Computed values

HSE06//r2SCAN+rVV10 predicts that the removal of one surface atom as SiF3(g) on Si0.5Ge0.5(100)-(2×1) with one H per dimer atom, at an adsorbed HF amount of 3.3 nm⁻² (1.23 nm² cell) (remark: not checked against measurements; a rebuilt layer, which a real surface needn't reach; an upper bound; one random arrangement of the alloy) has a removal energy (at the easiest site found, with any ligands taken from the surface) of 2.85 eV.
HSE06//r2SCAN+rVV10 gives the removal of one surface atom as GeF2(g) on clean p(2×2)-reconstructed Ge(100) surface with asymmetric (buckled) dimers after uptake of 12.5 F atoms/nm² (1.28 nm² cell) (remark: not checked against measurements; a rebuilt layer, which a real surface needn't reach; an upper bound) a removal energy (at the easiest site found, with any ligands taken from the surface) of 1.38 eV.
rev-vdW-DF2//r2SCAN+rVV10 gives the removal of one surface atom as SH(g) on H/ML-MoS2 at 5.7 H per nm² (1.40 nm² cell) (remark: not checked against measurements; an upper bound; this coverage is unstable against its neighbours, or a lower structure was missed) a removal energy (at the easiest site found, with any ligands taken from the surface) of 0.45 eV.
HSE06//r2SCAN+rVV10 gives the removal of one surface atom as H2O(g) on rearranged OH-terminated amorphous SiO2 after adsorption of 0.7 HCl/nm² (1.45 nm² cell) (remark: not checked against measurements; an upper bound; one patch of a glass that a learned potential made) a removal energy (at the easiest site found, with any ligands taken from the surface) of 0.51 eV.
RPBE//r2SCAN+rVV10 gives the removal of one surface atom as RhO2(g) on initially bare Rh(100), after adsorbing 10.5 O per nm² (1.15 nm² cell) (remark: not checked against measurements; a rebuilt layer, which a real surface needn't reach; an upper bound; r2SCAN+rVV10's magnetism here may be an artefact) a removal energy (at the easiest site found, with any ligands taken from the surface) of 3.85 eV.
r2SCAN+rVV10 gives the removal of one surface atom as IrI(g) on initially clean Ir(111) after adsorption of 7.9 I atoms per nm² (0.76 nm² cell) (remark: not checked against measurements; an upper bound) a removal energy (at the easiest site found, with any ligands taken from the surface) of 6.63 eV.
r2SCAN+rVV10 gives the removal of one surface atom as Si(g) on 4H-SiC(0001), with one H on each top Si atom, after adsorbing 6.1 O per nm² (0.98 nm² cell) (remark: not checked against measurements; a rebuilt layer, which a real surface needn't reach; an upper bound; on the hexagonally stacked one of this polytype's two terraces; this coverage is unstable against its neighbours, or a lower structure was missed) a removal energy (at the easiest site found, with any ligands taken from the surface) of 11.32 eV.
RPBE//r2SCAN+rVV10 gives the removal of one surface atom as HfF4(g) on fluorinated monoclinic-phase HfO2(-111) in a rearranged configuration carrying F, with O atoms replaced at an areal density of 2.3 nm⁻², each by 2 F (1.31 nm² cell) (remark: not checked against measurements; a rebuilt layer, which a real surface needn't reach; an upper bound) a removal energy (at the easiest site found, with any ligands taken from the surface) of 1.13 eV.